First-principles data

Crystal & Space group & Functional & Result \\
\hline
rhombohedral Hf4PdC3 & R-3m & r2SCAN & EFG Vzz (Pd) 1.80 ×10²¹ V/m²; asymmetry parameter η of the Pd EFG tensor 0.00; Pd NQCC (absolute value) 28.7 MHz; highest Pd NQR frequency 8.60 MHz \\
Sc2C & R-3m & r2SCAN & EFG Vzz (Sc) -0.06 ×10²¹ V/m²; asymmetry parameter η of the Sc EFG tensor 0.00; Sc NQCC (absolute value) 0.324 MHz; highest Sc NQR frequency 0.069 MHz; EFG Vzz (C) 0.78 ×10²¹ V/m²; asymmetry parameter η of the C EFG tensor 0.00 \\
monoclinic BaCuZn4 & C2/m & r2SCAN & EFG Vzz (Ba) 14.1 ×10²¹ V/m²; asymmetry parameter η of the Ba EFG tensor 0.45; Ba NQCC (absolute value) 80.3 MHz; highest Ba NQR frequency 41.5 MHz; EFG Vzz (Cu) -0.63 ×10²¹ V/m²; asymmetry parameter η of the Cu EFG tensor 0.63 \\
Zr3CuAl3Ge2 & P-62m & r2SCAN & EFG Vzz (Zr) 1.15 ×10²¹ V/m²; asymmetry parameter η of the Zr EFG tensor 0.04; Zr NQCC (absolute value) 4.89 MHz; highest Zr NQR frequency 1.47 MHz; EFG Vzz (Cu) -2.05 ×10²¹ V/m²; asymmetry parameter η of the Cu EFG tensor 0.00 \\
monoclinic Ba2LaFeO5 & P21/c & r2SCAN+U & EFG Vzz (La) 13.2 ×10²¹ V/m²; asymmetry parameter η of the La EFG tensor 0.63; La NQCC (absolute value) 65.8 MHz; highest La NQR frequency 13.5 MHz; EFG Vzz (Fe) -2.06 ×10²¹ V/m²; asymmetry parameter η of the Fe EFG tensor 0.88 \\
monoclinic NiH2P2O6·6H2O & P21/c & r2SCAN+U+rVV10 & EFG Vzz (Ni) 3.26 ×10²¹ V/m²; asymmetry parameter η of the Ni EFG tensor 0.30; Ni NQCC (absolute value) 12.8 MHz; highest Ni NQR frequency 6.47 MHz; EFG Vzz (P) 4.43 ×10²¹ V/m²; asymmetry parameter η of the P EFG tensor 0.28 \\
orthorhombic MnScInTe3 & Pnma & r2SCAN+rVV10 & EFG Vzz (Mn) -1.57 ×10²¹ V/m²; asymmetry parameter η of the Mn EFG tensor 0.19; Mn NQCC (absolute value) 12.5 MHz; highest Mn NQR frequency 3.73 MHz; EFG Vzz (Sc) 0.34 ×10²¹ V/m²; asymmetry parameter η of the Sc EFG tensor 0.72 \\
CaIr2Ge4 & Pnma & r2SCAN & EFG Vzz (Ca) 1.58 ×10²¹ V/m²; asymmetry parameter η of the Ca EFG tensor 0.48; Ca NQCC (absolute value) 1.56 MHz; highest Ca NQR frequency 0.326 MHz \\